Calculated properties

At the r2SCAN level, calcite-type InBO3 (R-3c) shows an electron mass m* in the basal (ab) plane of 0.40 m_0 and an electron m* (∥ c) of 0.64 m_0.